At the SOGGA level, PtSnGe [F-43m, #216] shows a density of states within about 0.2 eV of the Fermi level of 0.399 states/eV per atom, a mean Fermi velocity of 7.660 10⁵ m/s, a shear modulus (Hill average) of 19.00 GPa, a Young's modulus (Hill average) of 54.22 GPa, an elastic constant C11 of 157.9 GPa and an elastic constant C12 of 106.2 GPa.
At the WC level, CaPd2Sn [R-3m] shows a density of states within about 0.2 eV of the Fermi level of 0.504 states/eV per atom and a mean Fermi velocity of 7.089 10⁵ m/s.
According to mBEEF, Ta3MoSi2 [Cmmm] has a density of states within about 0.2 eV of the Fermi level of 0.587 states/eV per atom.
At the DFT-PBEsol level, Ti2ZrScP2 [I4mm, #107] shows a density of states within about 0.2 eV of the Fermi level of 0.721 states/eV per atom, a shear modulus (Hill average) of 86.91 GPa, a Young's modulus (Hill average) of 216.7 GPa, an elastic constant C11 of 216.9 GPa, an elastic constant C12 of 124.3 GPa and an elastic constant C13 of 76.11 GPa.
At the optB88-vdW level, TaCr5 [P6/mmm, #191] shows a density of states within about 0.2 eV of the Fermi level of 0.860 states/eV per atom.
According to BLYP, CaAg2GeSi [I4mm] has a density of states within about 0.2 eV of the Fermi level of 0.316 states/eV per atom.
According to DFT-PBEsol, ordered AlP0.8Sb0.2 [R3m, #160] has a density of states within about 0.2 eV of the Fermi level of 0.060 states/eV per atom, a shear modulus (Hill average) of 37.58 GPa, a Young's modulus (Hill average) of 96.84 GPa, an elastic constant C11 of 129.6 GPa, an elastic constant C12 of 51.34 GPa and an elastic constant C13 of 43.45 GPa.
At the DFT (LDA) level, NbIrCo [P63/mmc] (+3.6% uniaxial strain along [11-20], other dimensions held) shows a density of states within about 0.2 eV of the Fermi level of 0.795 states/eV per atom, an energy relative to the unstrained cell of 26.04 meV/atom and a uniaxial stress, positive in tension of 16.89 GPa.